DFT results

## amorphous InGaZnO4 of low density (4.75 g/cm³), hydroxyl's H at interstitial H (charge -1; with two electrons trapped on metals)
HSE06 on r²SCAN geometries results
remark: such values missed their lab check, which had only other elements; a learned potential made the glass; some sites may ionize in a larger cell; some sites aren't minima in HSE06; some sites include a lasting rearrangement of the glass; most sites are probably less stable than at charge +1
²H nuclear quadrupole coupling constant C_Q for H on O coordinated to 1 In and 1 Zn (mean absolute value, 7 sites): 0.261 MHz
²H nuclear quadrupole coupling constant C_Q for H on O coordinated to 1 In and 2 Zn (mean absolute value, 4 sites): 0.294 MHz

## layered hexagonal (held flat) AlN with Zn on 25% of the cation sites and Sn on 25% of the cation sites, stress-free, one quasi-random Al24Zn12Sn12N48 cell
r²SCAN+rVV10 results
volume per cation: 22.75 Å³
c/a axial ratio: 1.322

## α-cristobalite SiO2(101) with 4.9 single silanols per nm², band of the torsion of OH bonded to Si (mixed with the bend of OH bonded to Al; one mode per cell) at the reacting site before the step Al-O-H* + Hf(NMe2)4 → Al-O-Hf(NMe2)3* + HNMe2 (earlier: AlMe3 monomer binds at O-H and loses Me as CH4, then H2O replaces the grafted group's Me with OH, releasing CH4 (twice)), 1.6 nm² cell
rev-vdW-DF2 results
remark: such values missed their lab check in r2SCAN+rVV10
harmonic normal-mode frequency: 906 1/cm

## hydroxylated cubic bixbyite In2O3(111) (3.4 bridging OH/nm²), surface O atom (bonded to In, and to W of the adsorbate; 0.6 Å above the adsorbate-free surface's top heavy atom) beside the adsorbed product of the step O-H* + WF6 → O-WF5* + HF, coverage 0.56 per nm²
PBEsol ΔSCF on r²SCAN+rVV10 geometries results
remark: its lab check passed, but had no case like this; the product may have lower forms; less sure, as electrons probably drifted into a level that the hole pulls down
O 1s binding energy (referenced to the vacuum level of the adsorbate-free surface, calibrated to one measured line): 536.26 eV
O 1s binding energy shift relative to the substrate peak: 2.20 eV

## reaction Ru(cymene)(chd)* → Ru(chd)* + cymene* on Ru(10-15), chd: 1,3-cyclohexadiene, cymene: p-cymene
harmonic transition-state theory on r²SCAN+rVV10//rev-vdW-DF2 results
remark: the same calculation in rev-vdW-DF2 missed its lab check on barriers; an adsorbate's ring lies on the surface, and has nearly left its metal; the barrier may be too low, as DFT didn't follow the whole path
log10(k1/s⁻¹), forward step, T = 200 °C: 6.0
log10(k1/s⁻¹), forward step, T = 300 °C: 7.1
log10(k1/s⁻¹), forward step, T = 400 °C: 8.0

## N(CH3)2 elimination from surface-bound Mo(N(CH3)2)4, giving adsorbed Mo(N(CH3)2)3 and adsorbed N(CH3)2, on Mo(321) with 5.4 Al atoms/nm² preadsorbed, 1.67 nm² cell
harmonic transition-state theory on RPBE//rev-vdW-DF2 results
remark: may be too fast, as any rise to the separated fragments isn't counted; the reactant is unbound in this method, so this means little
log10(k1/s⁻¹), forward step, T = 200 °C: 13.0
log10(k1/s⁻¹), forward step, T = 300 °C: 13.1
log10(k1/s⁻¹), forward step, T = 400 °C: 13.1

## hydroxylated α-Al2O3(1-102), with 4.1 terminal OH and 4.1 bridging OH per nm², band of the rock of CH3 bonded to Si (the highest in wavenumber of 3 such; 3 modes per cell) at the reacting site after the step O-H* + SiMe3(NMe2) → O-SiMe3* + HNMe2, 1.2 nm² cell
rev-vdW-DF2 results
remark: not checked against measurements; the product may have lower forms
IR intensity per cell with the field normal to the surface: 13 km/mol

## ordered Hf0.5Zr0.5O2 in No. 7, lanthanum at the zirconium position paired with gallium at the hafnium position (La_Zr–Ga_Hf), polar orthorhombic phase, Hf and Zr in alternate (001) planes, charge -2, atom: O with 1 Ga at 1.88 Å, 1 Zr at 2.05 Å and 1 La at 2.27 Å, 1.9 Å from the defect
PBEsol ΔSCF on r²SCAN geometries results
remark: such values missed their lab check
ΔEB(O 1s) relative to the same site in the perfect lattice: -0.57 eV
O 1s core-level shift with respect to the site-averaged pristine bulk value: -0.79 eV

## monoclinic ZrO2 in P21/c, C on O's site next to Ga on Zr's site, charge +2, at a 3-fold site of O, C1 symmetry, local vibrational mode: the 2nd highest of 2, mainly a stretch of O-C
PBEsol at r²SCAN's lattice results
remark: its lab check passed, but had no case like this
mode frequency (harmonic): 1192 1/cm

## Cu3Al in No. 59, free-standing 0.64 nm thick (010) film, with the a axis shorter than b, 5 atomic layers, both faces Al/Cu-terminated, 300 K, current along [100]
PBEsol on rescaled r²SCAN geometries results
remark: not checked against measurements
G_ball/W: 9.47 G₀/nm
G_ballistic/A: 1.14 ×10¹⁵ S/m²
(G_bal/A)/(G_bal/A)_bulk: 1.08
ratio of electrical conductivity to that of the bulk for a common constant relaxation time: 0.906

## hydroxylated wurtzite ZnO(0001), with 5.6 bridging OH per nm², O atom (bonded to C, and to Zn of the surface; O-C 1.30 Å, O-surface Zn 2.07 Å) of intact adsorbed Mo(CO)6, coverage 0.92 per nm²
HSE06 ΔSCF on r²SCAN+rVV10 geometries results
remark: not checked against measurements; the slab has an unscreened polarization field; a bond of the surface opens
ΔEB(O 1s) vs. O bonded to C in gas-phase molybdenum hexacarbonyl: -5.95 eV

## anatase (titanium(IV) oxide), magnesium at the titanium position (Mg_Ti), net spin 1 μB at charge -1 and 0 μB at charge -2
DD-r²SCAN results
remark: one charge is never the lowest (negative U); such barriers missed their lab check, and real ones can be far lower
classical barrier to electron trapping by the defect in charge state -1, from configuration-coordinate curves: 0.27 eV

## amorphous indium zinc oxide with an atomic In:Zn ratio of 2:1, H atom (neighbours Zn at 1.77 Å (which has 4 O), In at 2.02 Å (5 O), In at 2.14 Å (4 O); nearest O at 2.35 and 2.55 Å) at an O vacancy with one H 3.1 Å away (charge 0; as H on metal; the missing O was bonded to 3 In and 1 Zn; the metals nearest to the vacant site are In at 1.8 Å, In at 2.2 Å, In at 2.2 Å, In at 3.4 Å and In at 3.5 Å)
r2SCAN results
remark: not checked against measurements; a learned potential made the glass; the structure isn't a minimum in HSE06; this form is never the stable one in HSE06
isotropic hyperfine constant A_iso of ¹H: 123 MHz
smallest-magnitude eigenvalue of the ¹H hyperfine matrix: 121 MHz
¹H A-tensor principal value (middle by absolute value): 123 MHz
¹H A-tensor principal value (largest by absolute value): 126 MHz

## amorphous gallium zinc oxide with an atomic Ga:Zn ratio of 1:5, Zn atom (with a share of the trapped electrons; neighbours O at 2.02, 2.03 and 2.24 Å; nearest metal Zn at 2.45 Å; 3.75 Å from the defect) at interstitial H (charge -1; as a hydroxyl; nearest metals Ga at 2.4 Å, Zn at 2.6 Å, Zn at 2.7 Å, Zn at 2.8 Å and Zn at 2.8 Å)
r2SCAN results
remark: such values missed their lab check; a learned potential made the glass; metals trap two of the electrons, and in HSE06 such forms are almost never as stable as charge +1; includes a lasting rearrangement of the glass
nuclear quadrupole coupling constant C_Q of ⁶⁷Zn: 21.4 MHz
η (EFG): 0.53

## gas–solid reaction 2 Ni(CH2CHCH2)2(g) + 3 SiH2Cl2(g) → Ni2Si(s) + 2 SiHCl3(g) + 4 CH3CHCH2(g)
rev-vdW-DF2 results
remark: this method missed its lab check, putting depositions too far uphill
ΔEel for the reaction: -5.19 eV
reaction free energy at 200 °C with each gas at 1 bar: -5.76 eV
reaction free energy at 300 °C with each gas at 1 bar: -5.94 eV
reaction free energy at 400 °C with each gas at 1 bar: -6.11 eV

## Al3Hf in No. 139, free-standing 3.05 nm thick (112) film, D022 structure, 13 atomic layers
PBEsol on rescaled r²SCAN geometries results
remark: this method missed its lab check on elements' work functions
work function: 4.07 eV

## 6-coordinate surface site on α-AlF3(01-12), ligand transfer F* + Al(CH3)3 → CH3* + AlF(CH3)2, which hands CH3 to a top Al atom (originally bonded to 6 F; already with 1 CH3 in place of as many F), 1.92 nm² cell
ωB97M-V//r²SCAN+rVV10 results
remark: not checked against measurements; the ligand ends on another atom
ΔE (separated reactants → separated products): 0.71 eV

## isolated TiO2(101) slab of 6 cation layers cleaved from bulk anatase (I41/amd), 2×1 cell, bare, doped with 1 Si for Ti per 39 Å² cell, dopants in the outermost cation layer
LDA on r²SCAN+rVV10 geometries results
remark: not checked against measurements
solution energy (taking up α-cristobalite and giving off rutile TiO2): 0.752 eV per Si
vacuum-level offset of the doped film minus that of the undoped film (dopant-side face relative to the opposite face): 0.17 eV

## amorphous Si3N4 with F and NH surface densities of 4.3 and 4.3 nm⁻², respectively, etch step (*N)3SiF + Cl(g) → (*N)2SiClF + *N• (Cl• breaking the Si-N back bond, from the Si side), at a site with one Si that starts bonded to F at 1.58, N at 1.73, N at 1.77 and N at 1.80 Å, whose 1.80 Å bond breaks, 1.16 nm² cell
r²SCAN+rVV10 results
remark: one patch of a glass that a learned potential made; one site of one small amorphous model; the surface is metastable, as it has a lower form
Hirshfeld partial charge on the reacting silicon in the transition state: 0.48 e
Hirshfeld partial charge on the reacting chlorine in the transition state: -0.13 e

## amorphous oxide with a metal composition of In:Ga:Zn = 5:1:3, In atom (bonded to 5 O; 3.72 Å from the defect) at an O vacancy (charge 0; the missing O was bonded to 4 In; nearest metals In at 1.8 Å, In at 1.9 Å, In at 1.9 Å, In at 3.6 Å and In at 3.7 Å)
HSE06 on r²SCAN geometries results
remark: such values missed their lab check, which had only other elements; a learned potential made the glass
¹¹⁵In quadrupolar coupling constant C_Q: -319 MHz

## ferroelectric lithium metaniobate, iron at the niobium position (Fe_Nb), with the pure elements as reservoirs
rev-vdW-DF2 with HSE06 band edges results
remark: not checked against measurements
defect formation energy with EF halfway between the VBM and CBM: 6.83 eV
energetically most favorable charge state, Fermi level halfway between VBM and CBM: -1 e

## vitreous ZnSnO3, reaction Sn-O + H2O → Sn-OH + H-O of one molecule with one Sn-O bond, lowest found in a search over such bonds
r²SCAN on r²SCAN+rVV10 geometries results
remark: the same calculation in r2SCAN+rVV10 missed its lab check on reaction energies; a learned potential made the glass; the search is unsure in glasses with a metal; the attacked bond doesn't fully break
ΔE_rxn (vs. free molecule + empty glass, negative = favourable): -0.10 eV

## AlN (wurtzite), Ca content 16.7% and Ti content 16.7% of cation sites, (0001) film at +1% biaxial strain, one quasi-random Al32Ca8Ti8N48 cell, lowest unconstrained path found for polarization reversal in 48 formula units
r²SCAN+rVV10 results
remark: not checked against measurements
polarisation switching barrier: 47.8 meV per formula unit

## polar orthorhombic (Pca21) ZrO2 with N on 1.56% of the anion sites and H on 1.56% of the anion sites, stress-free, Zr32O62NH cell, uniform polarization reversal with oxygen crossing the cation planes, through Pbcm
PBEsol results
remark: not checked against measurements
polarisation switching barrier: 131.6 meV per formula unit
energy difference between the reversed and initial states at fixed dopant positions: 4.2 meV per formula unit
Ps = ΔP/2 along the c axis: 65.9 μC cm⁻²